Simulation summary

c-indium oxide, bismuth at the indium position (Bi_In), charge +1, spin 1/2, on the In site with 6 O at a mean 2.19 Å, about C2 symmetry, nucleus: In with 6 O at 2.13 to 2.22 Å, 3.89 Å from the atom with the most spin, mean of 2 alike by DD-PBE0 on HSE06 geometries → NQCC of ¹¹⁵In -102 MHz, Voronoi atomic spin population ρ 0.002 electrons